HSE06 gives Li3PS4 (I-42m) a calculated bandgap of 4.03 eV.
rev-vdW-DF2 predicts that trigonal HfS4Ti (P-3m1) has a volume per atom of 20.6 Å³ per atom.
MACE-MPA-0 (machine-learned potential) gives orthorhombic Ag7Co (Fmmm) a formation energy from the elements of 0.18 eV atom⁻¹.
rev-vdW-DF2 predicts that monoclinic CoNiPt2 (C2/m) has a net magnetic moment μ of 0.85 μ_B/atom.
PET-OMat-S (machine-learned potential) gives trigonal CNNb2Ta2 (P3m1) (under biaxial strain of +2% in the (11-20) plane) a ΔE vs. the undeformed cell of 14.70 meV atom⁻¹ and a direction-averaged in-plane stress σip (positive for tension) of 8.195 GPa.
PBEsol gives orthorhombic InLiSSe (I212121) (ε_[100] = +1.5%, uniaxial) a ΔE vs. the undeformed cell of 0.371 meV atom⁻¹ and an applied uniaxial stress (σ > 0 for tension) of 0.336 GPa.
PBEsol gives MgHf3N4 (Pm-3m) a νH of 0.209, an isotropic aggregate VP of 6.651 km s⁻¹, a shear sound speed (polycrystalline) of 4.034 km s⁻¹ and a Debye temperature (elastic) of 594.2 K.
PBEsol predicts that orthorhombic AgAuSe2Sr2Te4Y2 (Amm2) has an isotropic aggregate VP of 3.507 km s⁻¹, a shear sound speed (polycrystalline) of 1.958 km s⁻¹ and a Debye temperature (elastic) of 215.1 K.
PBEsol gives Cs3RbAg2P2 (Pm) a bulk modulus B0 of 20 GPa.
r²SCAN gives cubic IrMgNbRu (F-43m) a volume per atom of 15.2 Å³ per atom.
HSE06 gives tetragonal Bi2O2Te (I4/mmm) (under biaxial strain of -0.8% in the (110) plane) a lowest optical phonon frequency at Γ (imaginary shown as negative) of 29.12 1/cm.
PBEsol predicts that Ta2Nb (P4/nmm) has a density of states N(E) averaged over approximately EF ± 0.2 eV of 1.392 states/eV per atom.